{"formula": "Ni2Si", "sg": "Pnma", "case": "Ta migration by the vacancy mechanism, on Ni's site, paired with a vacancy of Ni, axes b < a < c", "xc": "r2SCAN meta-GGA", "remark": "not checked against measurements", "solute-vacancy binding energy (positive if they attract) [eV]": 0.30}